DFT results

CH2CH(CH2)NH* on Al-terminated NiAl(100) by optB88-vdW//rev-vdW-DF2 (remark: the same calculation in rev-vdW-DF2 missed its lab check) -> formation energy referenced to gas-phase CH4, NH3 and H2 -0.04 eV
near-interfacial H_i defect in an a-Al2O3/a-SiO2 stack, 0.7 Å from interface 1 in a-SiO2, bonded to 1 O for q = +1 and to 2 Al for q = -1, EF at the VBM of a-Al2O3, relative to H2 molecules by HISS (remark: one site in one model; its depth differs with its charge; not checked against measurements) -> ΔHf (q = -1) 5.10 eV
H interstitial in amorphous Sn-Zn-O (Sn:Zn = 1:1), site mean, EF set to the CBM, μ = ½E(H2) by DFT (r2SCAN) (remark: a learned potential made the glass; not checked against measurements; some of its traps are shallow in r2SCAN, and may ionise in a larger cell) -> charged-state formation energy (q = -1) 0.58 eV
adsorbed CHCO on Rh(100) by RPBE//rev-vdW-DF2 (remark: the same calculation in rev-vdW-DF2 missed its lab check) -> formation energy referenced to gas-phase CH4, H2O and H2 3.04 eV
Cu(P(CH3)3)Cp adsorbed on Cu(111) by rev-vdW-DF2 (remark: this method missed its lab check) -> formation energy (against Cu(P(CH3)3)Cp(g)) -1.71 eV
V_O defect in the interface region of HfSiO4 on Si(001), 0.7 Å into the amorphous HfSiO4 from interface 2, the lower (001) face of Si against HfSiO4, at a site bonded to 2 Hf + 1 Si, Fermi level at the VBM of Si, against O2 molecules by HISS (remark: one site in one model; not checked against measurements) -> ΔHf (q = +1) 5.50 eV, ΔHf (q = 0) 5.60 eV
C2 adsorbed on Ru(10-15) precovered with 8.9 O per nm², 1.35 nm² cell by RPBE//rev-vdW-DF2 (remark: the same calculation in rev-vdW-DF2 missed its lab check on clean surfaces; the layer rearranges into a higher form than its reference, and a lower one may exist; the search may have missed a lower arrangement of the layer) -> E_f (vs. CH4(g), H2(g)) 3.76 eV, change in adsorption energy relative to the clean surface (positive = weaker binding) 1.12 eV
N substituting for O near the a-Al2O3/a-InGa3Zn2O8 interface, 1.1 Å into the amorphous InGa3Zn2O8 from interface 1, at a site bonded to 2 Ga + 1 In, Fermi level at the VBM of amorphous InGa3Zn2O8, against N2 molecules and O2 molecules by hybrid DFT (HSE06) (remark: one site in one model; includes a wider rearrangement of the stack; not converged with the cell's size; an unsure charge correction; its depth differs with its charge; not checked against measurements) -> ΔHf (q = +4) -4.20 eV